Task: estimate the PET-MAD-S 1.6 (machine-learned potential) result for Ta2W3Ru2 (R-3m).
Answer: C44 101.1 GPa, polycrystalline Poisson's ratio ν (Hill average) 0.295, longitudinal sound speed in the polycrystalline material 4.701 km/s, transverse sound velocity vt of the polycrystalline aggregate 2.537 km/s and Debye temperature from elastic constants 335.8 K

Q: What does PET-OMat-S (machine-learned potential) give for Zn5Tl2S8 (I-4m2)?
A: The C44 is 33.12 GPa, the polycrystalline Poisson's ratio ν (Hill average) is 0.286, the longitudinal sound speed in the polycrystalline material is 4.076 km/s, the transverse sound velocity vt of the polycrystalline aggregate is 2.232 km/s and the Debye temperature from elastic constants is 261.3 K.

Q: What does PET-OMat-S (machine-learned potential) give for CaPb4Se4S (I4/m)?
A: The C44 is 15.69 GPa, the maximum zone-centre vibrational frequency of the computational cell is 182.4 cm^-1, the formation energy referenced to the I4/m phases of CaPb4S5 and CaPb4Se5 is 4.282 meV/atom, the polycrystalline Poisson's ratio ν (Hill average) is 0.273, the longitudinal sound speed in the polycrystalline material is 3.418 km/s and the transverse sound velocity vt of the polycrystalline aggregate is 1.909 km/s.

Task: estimate the MACE-MPA-0 (machine-learned potential) result for Na2BaO2 (P-3m1).
Answer: C44 36.47 GPa, polycrystalline Poisson's ratio ν (Hill average) 0.245, longitudinal sound speed in the polycrystalline material 4.749 km/s, transverse sound velocity vt of the polycrystalline aggregate 2.759 km/s and Debye temperature from elastic constants 351.8 K

Task: estimate the EAM (force field) result for Co2Al3 (P-3m1).
Answer: C44 27.24 GPa, polycrystalline Poisson's ratio ν (Hill average) 0.385, longitudinal sound speed in the polycrystalline material 5.389 km/s, transverse sound velocity vt of the polycrystalline aggregate 2.327 km/s and Debye temperature from elastic constants 314.0 K

Q: What does PET-OMat-S (machine-learned potential) give for LiCrSe2 (R3m)?
A: The C44 is 1.99 GPa and the polycrystalline Poisson's ratio ν (Hill average) is 0.378.

Q: What does PET-OMAD-S+D3(BJ) (machine-learned potential) give for InGa3Sb4 (I-42m)?
A: The C44 is 33.02 GPa, the maximum zone-centre vibrational frequency of the computational cell is 226.4 cm^-1, the polycrystalline Poisson's ratio ν (Hill average) is 0.292, the Vickers hardness HV from an empirical formula is 3.682 GPa, the longitudinal sound speed in the polycrystalline material is 3.771 km/s and the transverse sound velocity vt of the polycrystalline aggregate is 2.045 km/s.

Q: What does DFT-PBEsol give for RbLiO (P4/nmm)?
A: The C44 is 3.41 GPa and the polycrystalline Poisson's ratio ν (Hill average) is 0.127.

Q: What does PET-MAD-S 1.6 (machine-learned potential) give for ScHfTi2P2 (I4mm)?
A: The C44 is 87.51 GPa, the polycrystalline Poisson's ratio ν (Hill average) is 0.252, the longitudinal sound speed in the polycrystalline material is 5.981 km/s, the transverse sound velocity vt of the polycrystalline aggregate is 3.443 km/s and the Debye temperature from elastic constants is 450.6 K.

Q: What does PET-MAD-S 1.6 (machine-learned potential) give for ScGaAl2N4 (P4mm)?
A: The C44 is 209.8 GPa, the polycrystalline Poisson's ratio ν (Hill average) is 0.203, the longitudinal sound speed in the polycrystalline material is 9.614 km/s, the transverse sound velocity vt of the polycrystalline aggregate is 5.866 km/s and the Debye temperature from elastic constants is 914.6 K.

Q: What does DFT-PBEsol give for pyrochlore Lu2Zr2O7 (Fd-3m)?
A: The C44 is 83.02 GPa, the polycrystalline Poisson's ratio ν (Hill average) is 0.280, the longitudinal sound speed in the polycrystalline material is 6.243 km/s, the transverse sound velocity vt of the polycrystalline aggregate is 3.450 km/s and the Debye temperature from elastic constants is 491.9 K.

Task: estimate the Stillinger-Weber (force field) result for Cd4HgTe5 (R3m).
Answer: C44 16.98 GPa, polycrystalline Poisson's ratio ν (Hill average) 0.308, longitudinal sound speed in the polycrystalline material 3.273 km/s, transverse sound velocity vt of the polycrystalline aggregate 1.724 km/s and Debye temperature from elastic constants 177.2 K

Q: What does SevenNet-l3i5 (machine-learned potential) give for Zr2Ir3In2 (R-3m)?
A: The C44 is 28.26 GPa, the polycrystalline Poisson's ratio ν (Hill average) is 0.387, the longitudinal sound speed in the polycrystalline material is 4.031 km/s, the transverse sound velocity vt of the polycrystalline aggregate is 1.730 km/s and the Debye temperature from elastic constants is 215.6 K.

Task: estimate the PET-OMat-S (machine-learned potential) result for LaYCu2 (P4/mmm).
Answer: C44 23.82 GPa, polycrystalline Poisson's ratio ν (Hill average) 0.326, longitudinal sound speed in the polycrystalline material 3.781 km/s, transverse sound velocity vt of the polycrystalline aggregate 1.921 km/s and Debye temperature from elastic constants 226.8 K

Task: estimate the SevenNet-l3i5 (machine-learned potential) result for GaAl3BP5 (R3m).
Answer: C44 37.39 GPa, polycrystalline Poisson's ratio ν (Hill average) 0.316, Vickers hardness HV from an empirical formula 5.051 GPa, longitudinal sound speed in the polycrystalline material 6.685 km/s, transverse sound velocity vt of the polycrystalline aggregate 3.471 km/s and Debye temperature from elastic constants 434.0 K

Task: estimate the MACE-MPA-0+D3(BJ) (machine-learned potential) result for HfTeHBr (R3m).
Answer: C44 19.08 GPa and polycrystalline Poisson's ratio ν (Hill average) 0.258

Q: What does PET-OMat-S (machine-learned potential) give for AuSbSe2 (R-3m)?
A: The C44 is 2.55 GPa, the polycrystalline Poisson's ratio ν (Hill average) is 0.435, the longitudinal sound speed in the polycrystalline material is 2.703 km/s, the transverse sound velocity vt of the polycrystalline aggregate is 0.917 km/s and the Debye temperature from elastic constants is 97.66 K.

Q: What does MACE-MPA-0+D3(BJ) (machine-learned potential) give for CsBaGaCl6 (P312)?
A: The C44 is 6.79 GPa, the polycrystalline Poisson's ratio ν (Hill average) is 0.350, the longitudinal sound speed in the polycrystalline material is 2.616 km/s, the transverse sound velocity vt of the polycrystalline aggregate is 1.256 km/s and the Debye temperature from elastic constants is 126.4 K.

Q: What does PET-OMAD-S (machine-learned potential) give for AuPd2Sn2Sb (R-3m)?
A: The C44 is 9.46 GPa, the polycrystalline Poisson's ratio ν (Hill average) is 0.459, the longitudinal sound speed in the polycrystalline material is 3.150 km/s, the transverse sound velocity vt of the polycrystalline aggregate is 0.868 km/s and the Debye temperature from elastic constants is 106.3 K.

Task: estimate the SevenNet-l3i5 (machine-learned potential) result for Sc2Cd (P6_3/mmc).
Answer: C44 12.84 GPa, polycrystalline Poisson's ratio ν (Hill average) 0.369, longitudinal sound speed in the polycrystalline material 3.982 km/s, transverse sound velocity vt of the polycrystalline aggregate 1.812 km/s and Debye temperature from elastic constants 212.8 K

Q: What does PET-OMat-S (machine-learned potential) give for CoNi4Al5 (P4/mmm)?
A: The C44 is 123.2 GPa, the polycrystalline Poisson's ratio ν (Hill average) is 0.299, the longitudinal sound speed in the polycrystalline material is 6.595 km/s, the transverse sound velocity vt of the polycrystalline aggregate is 3.529 km/s and the Debye temperature from elastic constants is 513.3 K.

Task: estimate the DFT-HSE06 result for CoAl3 (P4/mmm).
Answer: C44 -4.33 GPa

Task: estimate the DFT-PBEsol result for Cd3HgSeTe3 (R3m).
Answer: C44 12.13 GPa, polycrystalline Poisson's ratio ν (Hill average) 0.353, longitudinal sound speed in the polycrystalline material 3.126 km/s, transverse sound velocity vt of the polycrystalline aggregate 1.489 km/s and Debye temperature from elastic constants 155.8 K

Q: What does MACE-MPA-0 (machine-learned potential) give for SrFeRhP2 (I-4m2)?
A: The C44 is 21.08 GPa, the polycrystalline Poisson's ratio ν (Hill average) is 0.315, the longitudinal sound speed in the polycrystalline material is 4.744 km/s, the transverse sound velocity vt of the polycrystalline aggregate is 2.463 km/s and the Debye temperature from elastic constants is 314.8 K.

Q: What does PET-OMAD-S (machine-learned potential) give for CaTlN (P4/nmm)?
A: The C44 is 45.63 GPa, the polycrystalline Poisson's ratio ν (Hill average) is 0.235, the longitudinal sound speed in the polycrystalline material is 4.061 km/s, the transverse sound velocity vt of the polycrystalline aggregate is 2.391 km/s and the Debye temperature from elastic constants is 296.3 K.

Q: What does DFT-PBEsol give for K2SrO2 (P-3m1)?
A: The C44 is 1.37 GPa and the polycrystalline Poisson's ratio ν (Hill average) is 0.224.

Task: estimate the PET-OMat-S (machine-learned potential) result for KAlPH (P6_3mc).
Answer: C44 22.43 GPa, polycrystalline Poisson's ratio ν (Hill average) 0.225, longitudinal sound speed in the polycrystalline material 6.100 km/s, transverse sound velocity vt of the polycrystalline aggregate 3.634 km/s and Debye temperature from elastic constants 436.4 K

Q: What does MACE-MPA-0 (machine-learned potential) give for RbBaBi (P63/mmc)?
A: The C44 is 14.12 GPa, the polycrystalline Poisson's ratio ν (Hill average) is 0.264, the longitudinal sound speed in the polycrystalline material is 2.554 km/s, the transverse sound velocity vt of the polycrystalline aggregate is 1.447 km/s and the Debye temperature from elastic constants is 136.4 K.

Q: What does MACE-MPA-0 (machine-learned potential) give for CaScNi2Ga2 (P-3m1)?
A: The C44 is 28.51 GPa, the polycrystalline Poisson's ratio ν (Hill average) is 0.272, the longitudinal sound speed in the polycrystalline material is 4.662 km/s, the transverse sound velocity vt of the polycrystalline aggregate is 2.609 km/s and the Debye temperature from elastic constants is 327.9 K.

Q: What does PET-OMAD-S (machine-learned potential) give for Mo2RhNi (P4/mmm)?
A: The C44 is 154.8 GPa, the polycrystalline Poisson's ratio ν (Hill average) is 0.295, the longitudinal sound speed in the polycrystalline material is 6.111 km/s, the transverse sound velocity vt of the polycrystalline aggregate is 3.296 km/s and the Debye temperature from elastic constants is 459.7 K.

Q: What does PET-OMat-S (machine-learned potential) give for Nb2Mo3 (R-3m)?
A: The C44 is 95.18 GPa, the polycrystalline Poisson's ratio ν (Hill average) is 0.343, the longitudinal sound speed in the polycrystalline material is 5.862 km/s, the transverse sound velocity vt of the polycrystalline aggregate is 2.864 km/s and the Debye temperature from elastic constants is 374.8 K.
Measurements on Nb0.4Mo0.6 (alloy, bcc, Im-3m) find a Debye temperature of 429.4 K (calorimetric).

Task: estimate the DFT-PBEsol result for B7P2Bi3Sb2 (R3m).
Answer: C44 72.20 GPa, polycrystalline Poisson's ratio ν (Hill average) 0.199, longitudinal sound speed in the polycrystalline material 5.429 km/s, transverse sound velocity vt of the polycrystalline aggregate 3.327 km/s and Debye temperature from elastic constants 425.6 K